Calculated properties

Lu/Nb co-substituted Pca2₁ HfO2 (Lu on 3.12% of cation sites, Nb on 3.12% of cation sites) (stress-free, one SQS (Hf30LuNbO64), homogeneous switching, polar layers become spacers and spacers become polar) was studied in PBEsol (remark: not checked against measurements), where its energy of the polarization-reversed state with respect to the starting state, for a fixed dopant arrangement equals 0.2 meV per formula unit and its P_s = ΔP/2 along the c axis equals 54.4 μC cm⁻². A substitutional nitrogen impurity (NSi) in diamond cubic Si [Fd-3m, No. 227] (μ_tot(q = 0) = 1 μB, μ_tot(q = -1) = 0 μB) was studied in r2SCAN (remark: such barriers missed their lab check, and real ones can be far lower), where its electron capture barrier E_b (classical, CCD, initial charge state q = 0) equals 0.01 eV, its Marcus barrier for electron capture in charge state 0 equals 0.01 eV and its Marcus barrier height for hole trapping at the defect with charge -1 equals 0.41 eV.